First-principles data

Ti$_5$TaIr$_6$ (Immm) by r²SCAN -> nearest neighbours (Ti–Ir) 2.59 Å, nearest neighbours (Ti–Ta) 2.76 Å